First-principles data

* Si: the Si(001) surface with 2 Sn and 2 H added, structure 6077a4: PBEsol energy from the start -0.63 eV